According to r2SCAN+rVV10 with HSE06 band edges, I4/mmm Ba2HfS4(001) on F-43m AlAs(100) has a valence offset (film less substrate) of -1.80 eV and a conduction offset (film less substrate) of -2.15 eV.

At the r2SCAN+rVV10 with HSE06 band edges level, P21/c NdS2(011) on Pnma AlO2H(100) (remark: 4f levels left out) shows a valence offset (film less substrate) of 2.94 eV and a conduction offset (film less substrate) of -3.90 eV.

At the r2SCAN+rVV10 with HSE06 band edges level, the Sb$_{2}$TeSe$_{2}$(0001)/Ba$_{2}$ZnSb$_{2}$(010) heterojunction shows a valence offset (film less substrate) of -0.833 eV and a conduction offset (film less substrate) of -0.944 eV.

At the r2SCAN+rVV10 with HSE06 band edges level, Fm-3m MgS(100) on P21/c La2SiO5(100) shows a valence offset (film less substrate) of 1.68 eV and a conduction offset (film less substrate) of -0.729 eV.

At the r2SCAN+rVV10 with HSE06 band edges level, the ScAuSn(110)/InGaP$_{2}$(112) [zincblende (110)] heterojunction shows a valence offset (film less substrate) of 1.11 eV and a conduction offset (film less substrate) of -0.513 eV.

According to r2SCAN+rVV10 with HSE06 band edges, the MgSe(100)/Si(100) heterojunction, coincidence cell 2 has a valence offset (film less substrate) of -1.82 eV and a conduction offset (film less substrate) of -0.398 eV.

According to r2SCAN+rVV10 with HSE06 band edges, the PbSb$_{2}$O$_{6}$(10$\bar{1}$1)/Ta$_{3}$N$_{5}$(001) heterojunction, coincidence cell 3 has a valence offset (film less substrate) of -0.935 eV and a conduction offset (film less substrate) of 0.0443 eV.

At the r2SCAN+rVV10 with HSE06 band edges level, the Sr$_{2}$Nb$_{2}$O$_{7}$(010)/hexagonal Si$_{3}$N$_{4}$(10$\bar{1}$0) heterojunction shows a valence offset (film less substrate) of -3.00 eV and a conduction offset (film less substrate) of -4.74 eV.

According to r2SCAN+rVV10 with HSE06 band edges, R-3m RbDyS2(0001) on R-3c Al2O3(0001) (remark: 4f levels left out) has a valence offset (film less substrate) of 2.58 eV and a conduction offset (film less substrate) of -2.48 eV.

At the r2SCAN+rVV10 with HSE06 band edges level, P-3m1 CaZn2As2(0001) on P-3m1 SrZn2As2(0001) shows a valence offset (film less substrate) of 0.118 eV and a conduction offset (film less substrate) of 0.244 eV.

According to r2SCAN+rVV10 with HSE06 band edges, the NaHF$_{2}$(01$\bar{1}$2)/rhombohedral Al$_{2}$O$_{3}$(01$\bar{1}$2) heterojunction has a valence offset (film less substrate) of -4.43 eV and a conduction offset (film less substrate) of -3.22 eV.

According to r2SCAN+rVV10 with HSE06 band edges, the rhombohedral CuAlO$_{2}$(01$\bar{1}$2)/WSe$_{2}$(0001) heterojunction has a valence offset (film less substrate) of -0.860 eV and a conduction offset (film less substrate) of 1.22 eV.

At the r2SCAN+rVV10 with HSE06 band edges level, the CaMg$_{2}$N$_{2}$(0001)/TiO$_{2}$(100) [P4$_{2}$/mnm] heterojunction shows a valence offset (film less substrate) of 2.61 eV and a conduction offset (film less substrate) of 2.54 eV.

At the r2SCAN+rVV10 with HSE06 band edges level, the Te$_{3}$SeO$_{8}$(001)/GaAs(110) heterojunction shows a valence offset (film less substrate) of -2.54 eV and a conduction offset (film less substrate) of 0.0716 eV.

At the r2SCAN+rVV10 with HSE06 band edges level, the AgCd$_{2}$GaS$_{4}$(010)/Ag$_{2}$ZnSiS$_{4}$(010) heterojunction shows a valence offset (film less substrate) of 0.187 eV and a conduction offset (film less substrate) of -0.567 eV.

At the r2SCAN+rVV10 with HSE06 band edges level, the Li$_{3}$P(0001)/Cu$_{2}$CdGeS$_{4}$(010) heterojunction shows a valence offset (film less substrate) of 0.486 eV and a conduction offset (film less substrate) of 0.0738 eV.

According to r2SCAN+rVV10 with HSE06 band edges, the NaHoS$_{2}$(10$\bar{1}$4)/CuInS$_{2}$(110) heterojunction, coincidence cell 2 (remark: 4f levels left out) has a valence offset (film less substrate) of -1.34 eV and a conduction offset (film less substrate) of 0.581 eV.

At the r2SCAN+rVV10 with HSE06 band edges level, P21/c Ba3P14(010) on Pm-3m SrTiO3(110) shows a valence offset (film less substrate) of 1.81 eV and a conduction offset (film less substrate) of 0.914 eV.

According to r2SCAN+rVV10 with HSE06 band edges, the Rb$_{2}$O(110)/Ca$_{3}$SnO(110) heterojunction has a valence offset (film less substrate) of -3.12 eV and a conduction offset (film less substrate) of -0.610 eV.

At the r2SCAN+rVV10 with HSE06 band edges level, Imma SiB3(110) on Pmc21 ScAlN2(100) [wurtzite (11-20)] shows a valence offset (film less substrate) of 1.43 eV and a conduction offset (film less substrate) of -0.594 eV.

According to r2SCAN+rVV10 with HSE06 band edges, the RbErO$_{2}$(0001)/GaAs(100) heterojunction, coincidence cell 2 (remark: 4f levels left out) has a valence offset (film less substrate) of 0.426 eV and a conduction offset (film less substrate) of 4.21 eV.

According to r2SCAN+rVV10 with HSE06 band edges, P-3m1 BaMg2P2(0001) on I4/mmm Ca4As2O(001), fit 2 has a valence offset (film less substrate) of -0.252 eV and a conduction offset (film less substrate) of -0.355 eV.

At the r2SCAN+rVV10 with HSE06 band edges level, the BiTaO$_{4}$(010)/Ta$_{3}$N$_{5}$(110) heterojunction shows a valence offset (film less substrate) of -1.37 eV and a conduction offset (film less substrate) of 0.614 eV.

At the r2SCAN+rVV10 with HSE06 band edges level, the BeO(10$\bar{1}$0)/FeAs$_{2}$(010) heterojunction shows a valence offset (film less substrate) of -2.64 eV and a conduction offset (film less substrate) of 5.63 eV.